Computed values

Task: estimate the r2SCAN+D3(BJ) result for Ag₂HgSiSe₂Te₂ [C2].
Answer: theoretical largest Eg near the Fermi energy 0.439 eV and theoretical E_gap (HOMO-LUMO) 0.439 eV

Q: What does hybrid DFT (HSE06) give for a (100)-oriented surface of SrAuCuGe₂ [I-4m2] (8.7 Å thin film)?
A: The WF is 4.01 eV.

Task: estimate the DFT (r2SCAN) result for AlSiP₃ [Pnma].
Answer: E_form -0.38 eV per atom

Task: estimate the DFT (r2SCAN) result for the (11-20) surface of Cd2Zn3S2Se3 [R3m] (6.0 Å film).
Answer: electron affinity 3.74 eV